Simulation summary

SevenNet-0 (machine-learned potential) run on tetragonal PdTi [P4/mmm, tetragonal], Co at the Pd position (CoPd), site fraction 1/16 finished: substitution energy E_sub = 0.47 eV
HSE06 hybrid DFT run on orthorhombic PtNbSi [Pnma, orthorhombic], Co at the Pt position (CoPt), site fraction 1/8 (remark: doubtful: it includes the strain energy of another functional's geometry) finished: substitution energy E_sub = 1.02 eV
r2SCAN meta-GGA run on monoclinic ordered Mg₀.₆Zn₀.₄ [C2/m, monoclinic], Cd at the Zn position (CdZn), site fraction 1/12 finished: substitution energy E_sub = 0.11 eV
DFT (PBEsol) run on rhombohedral Ni₂Co₃CuS₈ [R3m, rhombohedral], Cd at the Ni position (CdNi) (4-fold site), site fraction 1/4 finished: substitution energy E_sub = 0.72 eV
DFT (PBEsol) run on InAl2P2As [P63mc], Ge substituting for As, 1 in 8 finished: substitution energy E_sub = 1.05 eV
MACE-MPA-0 (machine-learned potential) run on A15 CoV₃, Cu at the Co position (Cu_{Co}), site fraction 1/8 finished: substitution energy E_sub = 1.17 eV
HSE06 hybrid DFT run on TiVCrMn [P4mm], W substituting for Mn, 1 in 8 finished: substitution energy E_sub = -0.60 eV
HSE06 hybrid DFT run on LaRu2AlO6 [Pmn21], Hf substituting for La, 1 in 4 finished: substitution energy E_sub = -1.18 eV
r2SCAN+D3(BJ) run on monoclinic Al₇P₅As₂ [Cm, monoclinic], Sn at the Al position (SnAl) (site 6 of 7), site fraction 1/21 (remark: doubtful) finished: substitution energy E_sub = 2.20 eV
DFT (PBEsol) run on eulytite (Bi₄Si₃O₁₂), Cd at the Bi position (CdBi), site fraction 1/8 finished: substitution energy E_sub = 2.49 eV
DFT (PBEsol) run on trigonal Mg₂SrH₆ [P-31m, trigonal], Ca at the Mg position (CaMg), site fraction 1/6 finished: substitution energy E_sub = -0.31 eV
HSE06 hybrid DFT run on orthorhombic Ga₅Pd₂Sr [Immm, orthorhombic], La at the Sr position (LaSr), site fraction 1/4 (remark: doubtful: it includes the strain energy of another functional's geometry) finished: substitution energy E_sub = -0.93 eV
PBEsol+D3(BJ) run on hexagonal Sr₂H₃NO₆ [P-62m, hexagonal], K at the Sr position (KSr), site fraction 1/4 (remark: doubtful: it includes the strain energy of another functional's geometry) finished: substitution energy E_sub = 5.31 eV
DFT-LDA run on AlTi₃C₂ MAX phase, Pb at the Ti position (PbTi) (6-fold site), site fraction 1/24 (remark: doubtful: it includes the strain energy of another functional's geometry) finished: substitution energy E_sub = 8.64 eV
r2SCAN meta-GGA run on arsenopyrite-type IrN₂, Sb at the Ir position (SbIr), site fraction 1/16 (remark: doubtful) finished: substitution energy E_sub = 1.89 eV
MACE-MPA-0 (machine-learned potential) run on cubic CuNiMg₂ [Fm-3m, cubic], Ir at the Cu position (IrCu), site fraction 1/8 finished: substitution energy E_sub = -0.65 eV
PET-OMat-S (machine-learned potential) run on Zr2InSn [P4/mmm], Pb substituting for In, 1 in 8 finished: substitution energy E_sub = 0.55 eV
vdW-DF run on orthorhombic IrNiCuS₄ [Imma, orthorhombic], Mn at the Ni position (MnNi), site fraction 1/4 finished: substitution energy E_sub = -1.13 eV
r2SCAN meta-GGA run on Mg3PtAl3Ge2 [P-62m], Sb substituting for Ge, 1 in 6 finished: substitution energy E_sub = 0.10 eV
r2SCAN meta-GGA run on orthorhombic Cu₃PSe₄ [Pmn2₁, orthorhombic], Ag at the Cu position (AgCu) (site 1 of 2), site fraction 1/12 finished: substitution energy E_sub = 0.18 eV
vdW-DF2 run on monoclinic Ni₇PtGe₅Si₃ [Pm, monoclinic], Mn at the Ni position (MnNi) (site 2 of 7), site fraction 1/14 (remark: doubtful: it includes the strain energy of another functional's geometry) finished: substitution energy E_sub = 0.27 eV
HSE06 hybrid DFT run on monoclinic Al₄SrO₇ [C2/c, monoclinic], Cu at the Al position (CuAl) (site 2 of 2), site fraction 1/16 finished: substitution energy E_sub = 8.24 eV
HSE06 hybrid DFT run on rocksalt GaTe [Fm-3m, cubic], Bi at the Ga position (BiGa), site fraction 1/27 (remark: doubtful) finished: substitution energy E_sub = 0.57 eV
DFT-LDA run on Sc6Ga2N [Fm-3m], Zn substituting for Ga, 1 in 8 (remark: doubtful: it includes the strain energy of another functional's geometry) finished: substitution energy E_sub = 0.82 eV
TM run on PdAuO2 [P63/mmc], Ga substituting for Au, 1 in 8 (remark: doubtful: it includes the strain energy of another functional's geometry) finished: substitution energy E_sub = -1.13 eV
r2SCAN meta-GGA run on TiHf4NbC6 [P3m1], Zr substituting for Hf (site 1 of 4), 1 in 16 finished: substitution energy E_sub = 0.22 eV
SCAN run on Mg₂SrI₆, Cl at the I position (ClI) (next to 2 Mg and 1 Sr) in a sheet, site fraction 1/18 (remark: doubtful: it includes the strain energy of another functional's geometry) finished: substitution energy E_sub = -0.99 eV
optPBE-vdW run on A15 Mo3Pt [Pm-3n], Li substituting for Mo, 1 in 24 finished: substitution energy E_sub = 0.57 eV
mBEEF run on chalcopyrite InAgTe₂, Fe at the In position (FeIn), site fraction 1/10 (remark: doubtful: it includes the strain energy of another functional's geometry) finished: substitution energy E_sub = 1.25 eV
rVV10 run on monoclinic ZnBeI₄ [C2, monoclinic], S at the I position (SI), site fraction 1/24 (remark: doubtful: it relaxed to a cell whose proportions differ from the given one's by over 8%) finished: substitution energy E_sub = 1.34 eV
r2SCAN meta-GGA run on MoNbS₂Se₂, Te at the S position (TeS) (next to 1 Mo and 2 Nb) in a sheet, site fraction 1/12 finished: substitution energy E_sub = 1.09 eV
DFT (PBEsol) run on orthorhombic CoBaSi₂ [Pmmn, orthorhombic], Y at the Ba position (YBa), site fraction 1/8 finished: substitution energy E_sub = -0.29 eV